DFT-r2SCAN run on amorphous Ga-Zn-O with Ga:Zn = 1:1, Zn atom (bonded to 4 O; to 5 O without the defect; 2.30 Å from the defect) at an O vacancy holding one H (charge +1; as H on metal; the missing O was bonded to 1 Ga and 2 Zn; nearest metals Zn at 2.0 Å, Ga at 2.1 Å, Zn at 2.3 Å, Ga at 2.9 Å and Ga at 3.2 Å) (remark: such values missed their lab check; a learned potential made the glass) finished: zinc-67 quadrupolar coupling C_Q = 14.6 MHz, asymmetry parameter η of the electric field gradient tensor = 0.87
HSE06 on r2SCAN geometries run on amorphous In-Ga-Zn oxide (In:Ga:Zn = 3:1:1), Zn atom (bonded to 4 O; 3.85 Å from the defect) at an O vacancy holding two H (charge 0; as two H on metals; the missing O was bonded to 1 In and 2 Ga; nearest metals Ga at 2.0 Å, Ga at 2.2 Å, In at 2.7 Å, In at 3.4 Å and In at 3.6 Å) (remark: such values missed their lab check; a learned potential made the glass) finished: zinc-67 quadrupolar coupling C_Q = -13.0 MHz
LAK on r2SCAN geometries run on amorphous Ga-Zn-O with Ga:Zn = 1:2, Zn atom (bonded to 4 O at 1.91 to 2.12 Å) (the lower in coupling of 2 such), pristine structure from quench run 7 (remark: such values missed their lab check; a learned potential made the glass) finished: zinc-67 quadrupolar coupling C_Q = -24.7 MHz
LAK on r2SCAN geometries run on amorphous Ga-Zn-O with Ga:Zn = 2:1, Zn atom (bonded to 5 O; to 6 O without the defect; 3.83 Å from the defect) at an O vacancy holding one H (charge +1; as H on metal; the missing O was bonded to 2 Ga and 2 Zn; nearest metals Ga at 2.2 Å, Zn at 2.4 Å, Ga at 2.4 Å, Zn at 2.6 Å and Ga at 3.5 Å) (remark: such values missed their lab check; a learned potential made the glass) finished: zinc-67 quadrupolar coupling C_Q = 20.6 MHz
LAK on r2SCAN geometries run on amorphous In-Zn-O with In:Zn = 1:2, Zn atom (bonded to 4 O at 1.91 to 2.00 Å), pristine structure from quench run 7 (remark: such values missed their lab check; a learned potential made the glass) finished: zinc-67 quadrupolar coupling C_Q = 21.3 MHz
HSE06 on r2SCAN geometries run on amorphous In-Zn oxide (In:Zn = 2:1), Zn atom (bonded to 4 O; 2.95 Å from the defect) at interstitial H (charge -1; as a hydroxyl; nearest metals Zn at 2.5 Å, Zn at 2.6 Å, Zn at 2.6 Å, In at 2.7 Å and In at 2.8 Å) (remark: such values missed their lab check; a learned potential made the glass; it may ionize in a larger cell; metals trap two of the electrons, and in HSE06 such forms are almost never as stable as charge +1; the sign means little, as η is near 1) finished: zinc-67 quadrupolar coupling C_Q = -21.3 MHz
DFT-r2SCAN run on amorphous multicomponent oxide with In, Ga and Zn cations in a mole ratio of 1:2:1, Zn atom (bonded to 4 O; 3.46 Å from the defect) at an O vacancy (charge +2; the missing O was bonded to 1 In, 2 Ga and 1 Zn; nearest metals In at 2.2 Å, Ga at 2.3 Å, Ga at 2.3 Å, Zn at 2.4 Å and Ga at 3.2 Å) (remark: such values missed their lab check; a learned potential made the glass; includes a lasting rearrangement of the glass) finished: zinc-67 quadrupolar coupling C_Q = 24.8 MHz, asymmetry parameter η of the electric field gradient tensor = 0.45
LAK on r2SCAN geometries run on amorphous Ga-Zn-O with Ga:Zn = 1:5, Zn atom (bonded to 3 O and 1 H; to 4 O without the defect; 1.76 Å from the defect) at an O vacancy holding one H (charge +1; as H on metal; the missing O was bonded to 1 Ga and 3 Zn; nearest metals Ga at 1.8 Å, Zn at 2.1 Å, Zn at 2.6 Å, Zn at 2.8 Å and Ga at 3.2 Å) (remark: such values missed their lab check; a learned potential made the glass) finished: zinc-67 quadrupolar coupling C_Q = 24.3 MHz
DFT-r2SCAN run on amorphous In-Zn-O with In:Zn = 1:1, Zn atom (bonded to 4 O; 3.11 Å from the defect) at an O vacancy holding one H (charge -1; as H on metal; the missing O was bonded to 1 In and 2 Zn; nearest metals Zn at 1.7 Å, In at 1.9 Å, Zn at 2.0 Å, Zn at 3.1 Å and Zn at 3.4 Å) (remark: such values missed their lab check; a learned potential made the glass; it may ionize in a larger cell; metals trap two of the electrons, and in HSE06 such forms are almost never as stable as charge +1) finished: zinc-67 quadrupolar coupling C_Q = 19.9 MHz, asymmetry parameter η of the electric field gradient tensor = 0.78
HSE06 on r2SCAN geometries run on amorphous multicomponent oxide with In, Ga and Zn cations in a mole ratio of 2:1:3, Zn atom (bonded to 4 O; 3.75 Å from the defect) at an O vacancy (charge 0; the missing O was bonded to 2 In and 2 Zn; nearest metals In at 1.3 Å, Zn at 2.1 Å, In at 2.4 Å, Zn at 3.1 Å and Zn at 3.1 Å) (remark: such values missed their lab check; a learned potential made the glass) finished: zinc-67 quadrupolar coupling C_Q = -26.5 MHz
HSE06 on r2SCAN geometries run on amorphous multicomponent oxide with In, Ga and Zn cations in a mole ratio of 4:1:1, Zn atom (bonded to 5 O; 2.45 Å from the defect) at interstitial H (charge -1; as a hydroxyl; nearest metals Zn at 2.5 Å, In at 2.5 Å, In at 2.7 Å, In at 2.8 Å and In at 3.0 Å) (remark: such values missed their lab check; a learned potential made the glass; metals trap two of the electrons, and in HSE06 such forms are almost never as stable as charge +1; includes a lasting rearrangement of the glass) finished: zinc-67 quadrupolar coupling C_Q = 18.2 MHz
LAK on r2SCAN geometries run on amorphous multicomponent oxide with In, Ga and Zn cations in a mole ratio of 1:1:2, Zn atom (bonded to 4 O; 3.38 Å from the defect) at interstitial H (charge +1; as a hydroxyl; nearest metals Zn at 2.4 Å, Zn at 2.6 Å, Ga at 2.6 Å, In at 2.8 Å and Ga at 2.8 Å) (remark: such values missed their lab check; a learned potential made the glass) finished: zinc-67 quadrupolar coupling C_Q = -7.2 MHz
LAK on r2SCAN geometries run on amorphous multicomponent oxide with In, Ga and Zn cations in a mole ratio of 1:1:4, Zn atom (bonded to 5 O; to 4 O without the defect; 2.66 Å from the defect) at interstitial H (charge -1; as a hydroxyl; nearest metals Zn at 2.3 Å, Zn at 2.7 Å, Zn at 2.7 Å, Ga at 2.8 Å and In at 2.8 Å) (remark: such values missed their lab check; a learned potential made the glass; metals trap two of the electrons, and in HSE06 such forms are almost never as stable as charge +1; includes a lasting rearrangement of the glass; the sign means little, as η is near 1) finished: zinc-67 quadrupolar coupling C_Q = -9.9 MHz
HSE06 on r2SCAN geometries run on amorphous InGaZnO4 (cooled at 270 K/ps), Zn atom (bonded to 4 O; 3.52 Å from the defect) at an O vacancy with one H 4.6 Å away (charge +1; as H on metal; the missing O was bonded to 1 In and 3 Zn; the metals nearest to the vacant site are Zn at 1.9 Å, Zn at 2.3 Å, In at 2.6 Å, Zn at 2.9 Å and Ga at 3.2 Å) (remark: such values missed their lab check; a learned potential made the glass; includes a lasting rearrangement of the glass) finished: zinc-67 quadrupolar coupling C_Q = -9.4 MHz
LAK on r2SCAN geometries run on amorphous In-Zn-O with In:Zn = 1:3, Zn atom (bonded to 4 O; 3.96 Å from the defect) at interstitial H (charge -1; as a hydroxyl; nearest metals In at 2.5 Å, Zn at 2.5 Å, Zn at 2.6 Å, Zn at 2.6 Å and Zn at 2.7 Å) (remark: such values missed their lab check; a learned potential made the glass; it may ionize in a larger cell; metals trap two of the electrons, and in HSE06 such forms are almost never as stable as charge +1; includes a lasting rearrangement of the glass) finished: zinc-67 quadrupolar coupling C_Q = 31.6 MHz
LAK on r2SCAN geometries run on amorphous In-Zn-O with In:Zn = 1:5, Zn atom (bonded to 4 O; 2.76 Å from the defect) at interstitial H (charge -1; as a hydroxyl; nearest metals Zn at 2.4 Å, Zn at 2.5 Å, Zn at 2.7 Å, Zn at 2.8 Å and In at 2.8 Å) (remark: such values missed their lab check; a learned potential made the glass; it may ionize in a larger cell; metals trap two of the electrons, and in HSE06 such forms are almost never as stable as charge +1; includes a lasting rearrangement of the glass) finished: zinc-67 quadrupolar coupling C_Q = -26.2 MHz
DFT-r2SCAN run on amorphous multicomponent oxide with In, Ga and Zn cations in a mole ratio of 1:3:6, Zn atom (bonded to 4 O; 2.28 Å from the defect) at interstitial H (charge -1; as a hydroxyl; nearest metals Zn at 2.3 Å, Zn at 2.3 Å, Zn at 2.6 Å, Zn at 2.7 Å and In at 2.8 Å) (remark: such values missed their lab check; a learned potential made the glass; metals trap two of the electrons, and in HSE06 such forms are almost never as stable as charge +1) finished: zinc-67 quadrupolar coupling C_Q = 23.7 MHz, asymmetry parameter η of the electric field gradient tensor = 0.61
DFT-r2SCAN run on amorphous Ga-Zn-O with Ga:Zn = 5:1, Zn atom (neighbours O at 1.99, 1.99, 2.01 and 2.48 Å; H at 1.71 Å; nearest metal Ga at 2.82 Å; 1.71 Å from the defect) at interstitial H (charge -1; as H on metal; nearest metals Zn at 1.7 Å, Ga at 1.7 Å, Zn at 2.5 Å, Ga at 2.9 Å and Ga at 3.1 Å) (remark: such values missed their lab check; a learned potential made the glass; usually not the lowest form at this charge) finished: zinc-67 quadrupolar coupling C_Q = 19.2 MHz, asymmetry parameter η of the electric field gradient tensor = 0.53
LAK on r2SCAN geometries run on amorphous In-Zn-O with In:Zn = 5:1, Zn atom (bonded to 4 O at 1.92 to 2.08 Å), pristine structure from quench run 7 (remark: such values missed their lab check; a learned potential made the glass; the sign means little, as η is near 1) finished: zinc-67 quadrupolar coupling C_Q = 29.1 MHz
DFT-r2SCAN run on amorphous multicomponent oxide with In, Ga and Zn cations in a mole ratio of 5:1:6, Zn atom (bonded to 5 O; 3.64 Å from the defect) at an O vacancy with one H 2.0 Å away (charge -1; as H on metal; the missing O was bonded to 1 In, 1 Ga and 1 Zn; the metals nearest to the vacant site are Zn at 1.6 Å, Ga at 1.7 Å, In at 2.3 Å, Zn at 3.4 Å and In at 3.4 Å) (remark: such values missed their lab check; a learned potential made the glass; it may ionize in a larger cell; metals trap two of the electrons, and in HSE06 such forms are almost never as stable as charge +1) finished: zinc-67 quadrupolar coupling C_Q = -23.8 MHz, asymmetry parameter η of the electric field gradient tensor = 0.26
HSE06 on r2SCAN geometries run on amorphous multicomponent oxide with In, Ga and Zn cations in a mole ratio of 5:1:3, Zn atom (bonded to 3 O and 1 H; to 4 O without the defect; 1.72 Å from the defect) at an O vacancy holding one H (charge -1; as H on metal; the missing O was bonded to 2 In and 2 Zn; nearest metals In at 1.7 Å, In at 2.0 Å, Zn at 2.3 Å, Zn at 2.9 Å and Ga at 3.6 Å) (remark: such values missed their lab check; a learned potential made the glass; it may ionize in a larger cell; metals trap two of the electrons, and in HSE06 such forms are almost never as stable as charge +1) finished: zinc-67 quadrupolar coupling C_Q = -37.5 MHz
DFT-r2SCAN run on amorphous In-Ga-Zn oxide (In:Ga:Zn = 3:2:1), Zn atom (bonded to 4 O; to 5 O without the defect; 3.69 Å from the defect) at an O vacancy (charge 0; the missing O was bonded to 1 In, 2 Ga and 1 Zn; nearest metals In at 1.6 Å, Ga at 1.6 Å, Ga at 2.7 Å, Zn at 3.1 Å and Ga at 3.2 Å) (remark: such values missed their lab check; a learned potential made the glass; the structure isn't a minimum in HSE06) finished: zinc-67 quadrupolar coupling C_Q = 23.4 MHz, asymmetry parameter η of the electric field gradient tensor = 0.50
HSE06 on r2SCAN geometries run on amorphous multicomponent oxide with In, Ga and Zn cations in a mole ratio of 1:3:2, Zn atom (bonded to 4 O; 3.76 Å from the defect) at an O vacancy (charge 0; the missing O was bonded to 2 Ga and 1 Zn; nearest metals Ga at 1.7 Å, Ga at 1.7 Å, Zn at 2.8 Å, Ga at 3.2 Å and Ga at 3.3 Å) (remark: such values missed their lab check; a learned potential made the glass) finished: zinc-67 quadrupolar coupling C_Q = -21.8 MHz
DFT-r2SCAN run on amorphous multicomponent oxide with In, Ga and Zn cations in a mole ratio of 1:4:1, Zn atom (bonded to 3 O and 1 H; to 4 O without the defect; 1.73 Å from the defect) at an O vacancy holding two H (charge 0; as two H on metals; the missing O was bonded to 1 In, 1 Ga and 2 Zn; nearest metals Zn at 1.9 Å, Zn at 2.0 Å, In at 2.2 Å, Ga at 2.3 Å and Ga at 3.6 Å) (remark: such values missed their lab check; a learned potential made the glass; includes a lasting rearrangement of the glass) finished: zinc-67 quadrupolar coupling C_Q = -18.7 MHz, asymmetry parameter η of the electric field gradient tensor = 0.74